Calculated properties

reaction Ir(CH2CHCHCH2)(Cp)* → Ir(Cp)* + CH2CHCHCH2* on Ir(111) precovered with 7.4 O per nm², lateral cell area: 1.61 nm² / harmonic transition-state theory on r²SCAN+rVV10//rev-vdW-DF2 (remark: the same calculation in rev-vdW-DF2 missed its lab check on clean surfaces' barriers; DFT didn't follow the whole path; may be too fast, as any rise to the separated fragments isn't counted) / log₁₀ of the forward rate constant k<sub>f</sub> (s⁻¹) at 200 °C 1.8 / log₁₀ of the forward rate constant k<sub>f</sub> (s⁻¹) at 300 °C 3.9 / log₁₀ of the forward rate constant k<sub>f</sub> (s⁻¹) at 400 °C 5.3 / log10 of the probability of reaction per impinging gas molecule at 300 °C, provided the layer does not block it -1.5
m-zirconium oxide, silicon–scandium complex (Si<sub>Zr</sub>–Sc<sub>Zr</sub>), charge -1, C1 symmetry, atom: the defect's Si, with 4 O as neighbours / DFT-r2SCAN / on-site force constant along the stiffest axis (all other atoms fixed) 41.7 eV/Å² / second-largest eigenvalue of the single-atom Hessian (all other atoms frozen) 40.6 eV/Å² / self-force constant along the softest principal axis with the rest of the lattice frozen 28.0 eV/Å²
Y<sub>2</sub>O<sub>3</sub> (amorphous), reaction Y-O + HCl → Y-Cl + H-O of one molecule with one Y-O bond, product state at one 2.32 Å bond chosen for a low-energy transition state, attacked Y bonded to 6 O, leaving O bonded to 3 Y at 96° and 131° to that bond / r²SCAN+rVV10 (remark: a learned potential made the glass; other bonds change too; the molecule falls apart with no barrier) / net charge on the attacked Y by Bader partitioning 2.17 e / q<sub>Bader</sub>(leaving O) -1.42 e / Bader charge on the Cl atom of the molecule -0.79 e / net atomic charge of the transferred H from Bader analysis 0.62 e
α-cristobalite SiO2(101) with 4.9 single silanols per nm², reaction O-H* + SnBr4 → O-SnBr3* + HBr (first ligand exchange), 1.63 nm² cell / r²SCAN+rVV10 (remark: not checked against measurements) / adsorption energy E<sub>ads</sub> of the reactant (negative = exothermic) -0.60 eV / net energy change from isolated reactants to isolated products 0.49 eV / reaction energy from separated reactants to separated products at the most favorable site found 0.39 eV / reaction energy from isolated reactants to adsorbed products (before desorption) -0.03 eV / ΔE<sub>des</sub> (gaseous product) 0.52 eV
Zn diffusion along the (21-31) twin boundary in hcp Ru / DFT-PBEsol (remark: the same calculation in r2SCAN missed its lab check) / activation enthalpy of diffusion in the [-12-1-3] direction, including any defect formation enthalpy 2.63 eV / activation energy including any defect formation (in the plane, perpendicular to [-12-1-3]) 3.07 eV / activation energy difference relative to bulk diffusion, along the easiest direction -2.35 eV / segregation-corrected activation energy difference, Q<sub>gb</sub> + E<sub>seg</sub> − Q<sub>bulk</sub> (easiest direction) -3.03 eV
H-terminated Ge(111) (one H per surface Ge atom), etch step (*Ge)GeH2F + HCl(g) → *GeH + GeH2ClF(g) (HCl breaking the last Ge-Ge back bond), 1.25 nm² slab model / rev-vdW-DF2//r²SCAN+rVV10 (remark: not checked against measurements) / adsorption energy E<sub>ads</sub> before reaction (negative = exothermic) -0.31 eV / net energy change from isolated reactants to isolated products -0.09 eV / reaction energy from separated reactants to adsorbed products -0.29 eV / E<sub>des</sub> of the gaseous product 0.21 eV
CH<sub>3</sub>OH(ads) on C<sub>6</sub>H<sub>6</sub>-precovered Mo(110) with a C<sub>6</sub>H<sub>6</sub> areal density of 1.7 × 10^14 cm⁻², lateral cell area: 1.75 nm² / optB88-vdW//rev-vdW-DF2 (remark: the same calculation in rev-vdW-DF2 missed its lab check on clean surfaces; the clean surface's cell may differ in width) / E<sub>ads</sub> − E<sub>ads</sub>(clean surface), positive if weaker 0.08 eV
prereaction complex for gas-phase formation of RuH(CH<sub>2</sub>CHCH<sub>2</sub>)<sub>2</sub>(NH<sub>2</sub>) from Ru(CH<sub>2</sub>CHCH<sub>2</sub>)<sub>2</sub> and NH<sub>3</sub> by oxidative addition (OA), spin multiplicity 1 / ωB97M-V//ωB97X-D3(BJ) (remark: not checked against measurements) / ΔH_298 with respect to the isolated reactants -93.9 kJ/mol